Calculated properties

| Compound | Symmetry | Case | Theory | Remark | Substitutional energy [eV] |
|---|---|---|---|---|---|
| monoclinic SnCoNa2O4 | P2/m | Bi substituting for Sn, 1-in-4 replacement | r²SCAN | - | 2.80 |
| orthorhombic ordered PbS0.5Te0.5 | Pmc21 | In substituting for Pb (6-fold site), 1-in-16 replacement | MS0 | doubtful: it includes the strain energy of another functional's geometry | 0.40 |
| tetragonal Al2MnTi | P4/mmm | Re substituting for Mn, 1-in-8 replacement | BEEF-vdW | doubtful: it includes the strain energy of another functional's geometry | 0.53 |
| La2Ir2O7 | Fd-3m | N substituting for O (next to 4 La), 1 in 28 | GGA-PBEsol | - | 4.52 |
| tetragonal Al4CuPd3La2 | P-4m2 | Li substituting for Pd (4-fold site), 1-in-12 replacement | OFR2 | doubtful: it includes the strain energy of another functional's geometry | 1.66 |
| SC16 gallium arsenide | - | Ir substituting for Ga, 1-in-16 replacement | r²SCAN | - | 1.60 |
| tetragonal AlGaSrS4 | P4/nbm | Hg substituting for Al, 1-in-4 replacement | TM | doubtful: it includes the strain energy of another functional's geometry | 4.30 |
| cubic magnesium oxide | Fm-3m | Rh substituting for Mg, 1-in-27 replacement | GGA-PBEsol | - | 5.95 |
| tetragonal Ag3SiTe4 | I-42m | As substituting for Si, 1-in-5 replacement | r²SCAN | - | 0.64 |
| double perovskite Sr2AlTaO6 | Fm-3m | Se substituting for Ta, 1 in 4 | GGA-PBEsol | - | 9.46 |
| CoPtCu2 | P4mm | Pd substituting for Pt, 1 in 8 | PET-OMat-S (machine-learned potential) | - | 0.22 |
| CaGe2O5 | P-1 | Hf substituting for Ca, 1 in 4 | GGA-PBEsol | doubtful: two programs disagree under PBEsol | 1.46 |
| tetragonal Mo5W2Ta | I4/mmm | vanadium substituting for W, 1-in-8 replacement | GGA-PBEsol | - | -0.25 |
| hexagonal ordered Cs0.5Rb0.5LaO2 | P-6m2 | Sr substituting for La, 1-in-8 replacement | GGA-PBEsol | - | 3.59 |
| beta-gallium(III) selenide | - | C substituting for Ga (site 2 of 2), 1-in-12 replacement | SevenNet-0 (machine-learned potential) | - | 4.17 |
| ScCuOS | R-3m | Cl substituting for O, 1 in 8 | r2SCAN+D3(BJ)-ATM | - | 4.54 |